We ran r2SCAN on CoRhPt2Sn4 (#10) and found that its formation energy from the elements is -0.38 eV per atom.

We ran r2SCAN on CsRbZnBrCl3 (#62) and found that its formation energy from the elements is -1.89 eV per atom.